| Formula | System | Theory | Remark | Highest harmonic wavenumber of H [cm-1] | Bader charge of H [e] |
|---|---|---|---|---|---|
| interstitial H in amorphous In-Ga-Mg oxide (In:Ga:Mg = 1:1:1) | charge -1, with H bonded to In at 1.74 Å, Mg at 2.02 Å, and 2.45 Å from the nearest O | r2SCAN | a learned potential made the glass; this method's wavenumbers just missed their lab check | 1863 | -0.48 |
| an O vacancy holding one H in amorphous In-Si-Zn oxide (In:Si:Zn = 3:1:2) | charge -1, with H bonded to Zn at 1.72 Å, In at 2.07 Å, In at 2.25 Å, and 2.68 Å from the nearest O | r2SCAN | a learned potential made the glass; this method's wavenumbers just missed their lab check | 1274 | -0.48 |
| O vacancy holding one H in amorphous In-Mg oxide (In:Mg = 5:1) | net charge +1, bond lengths: H-In 1.89/1.99 Å, H-Mg 2.25 Å, closest H-O contact: 2.61 Å | r2SCAN | a learned potential made the glass; this method's wavenumbers just missed their lab check | 1461 | -0.53 |
| O vacancy holding one H in amorphous In-Nb oxide (In:Nb = 5:1) | -1 charge state, H–Nb bond length 1.78 Å, shortest H···O distance 2.44 Å | r2SCAN | a learned potential made the glass; this method's wavenumbers just missed their lab check | 1728 | -0.44 |
| O vacancy holding one H in amorphous In-Al oxide (In:Al = 2:1) | q = -1, H–Al = 1.63 Å, H–In = 1.99 Å, nearest O at 2.54 Å from H | r2SCAN | a learned potential made the glass; this method's wavenumbers just missed their lab check | 1794 | -0.71 |
| H_O (one H on an O site) in amorphous In-Ga-Sn oxide with In:Ga:Sn = 1:1:1 | q = +1, H–Sn = 1.84 Å, H–In = 2.02 Å, nearest O at 2.53 Å from H | r2SCAN | a learned potential made the glass; this method's wavenumbers just missed their lab check | 1429 | -0.45 |
| H_i defect in amorphous In-Ti oxide, cation ratio In:Ti = 5:1 | two H–In bonds (1.83 Å, 2.06 Å), first O neighbour of H at 2.40 Å, defect in the -1 charge state | r2SCAN | a learned potential made the glass; this method's wavenumbers just missed their lab check | 1483 | -0.43 |
| H_O (one H on an O site) in amorphous In-Sn-Zn oxide with In:Sn:Zn = 1:1:1 | two H–Zn bonds (1.66 Å, 1.82 Å), first O neighbour of H at 2.48 Å, defect in the -1 charge state | r2SCAN | a learned potential made the glass; this method's wavenumbers just missed their lab check | 1589 | -0.48 |
| interstitial H in amorphous In-Ga-Sn-Zn oxide (In:Ga:Sn:Zn = 2:1:1:2) | charge -1, with H bonded to Zn at 1.66 Å, In at 1.82 Å, and 2.53 Å from the nearest O | r2SCAN | a learned potential made the glass; this method's wavenumbers just missed their lab check | 1865 | -0.45 |
| O vacancy holding one H in amorphous In-Si oxide (In:Si = 14:1) | two H–In bonds (1.87 Å, 2.10 Å), first O neighbour of H at 2.66 Å, defect in the +1 charge state | r2SCAN | a learned potential made the glass; this method's wavenumbers just missed their lab check | 1399 | -0.49 |
| a-In-Hf-Zn-O (In:Hf:Zn = 3:1:2) containing an H_i defect | charge -1, with H bonded to In at 1.78 Å, Zn at 1.96 Å, In at 2.19 Å, and 2.46 Å from the nearest O | r2SCAN | a learned potential made the glass; this method's wavenumbers just missed their lab check | 1673 | -0.45 |